Simulation summary

[BLYP] Ni5GeSn (space group P4/mmm): theoretical electronic band gap = 0.00 eV